{"formula": "sphalerite-type cadmium(II) telluride", "case": "+1% biaxial strain in the (001) plane", "xc": "GGA-PBE", "calculated band gap [eV]": 0.5, "experiment": "unstrained CdTe (F-43m): band gap = 1.5 eV (bulk)"}
{"formula": "ordered Mg2Si0.25Ge0.75", "sg": "Pm-3m", "xc": "HSE06", "calculated band gap [eV]": 0.5}
{"formula": "SnCu", "sg": "P6_3/mmc", "case": "on the lattice of AlCu", "xc": "rev-vdW-DF2", "calculated band gap [eV]": 0.0}
{"formula": "GaAlN2", "sg": "P4/mmm", "case": "+1.5% uniaxial strain along [110]", "xc": "PBE0@PBE", "calculated band gap [eV]": 3.0}
{"formula": "MoNbAlC", "sg": "P-6m2", "xc": "GGA-PBEsol", "calculated band gap [eV]": 0.0}
{"formula": "HfPtSi", "sg": "F-43m", "case": "+2.4% biaxial strain in the (001) plane", "xc": "HSE06@PBE", "calculated band gap [eV]": 1.2}
{"formula": "zinc blende indium monophosphide", "sg": "F-43m", "xc": "PBE0@PBE", "calculated band gap [eV]": 2.0, "experiment": "band gap = 1.35 eV (300 K)"}
{"formula": "α-dilithium oxide", "case": "+1.2% biaxial strain in the (111) plane", "xc": "GGA-PBEsol", "calculated band gap [eV]": 4.8, "experiment": "unstrained Li2O (Fm-3m): band gap = 8.0 eV (single crystal)"}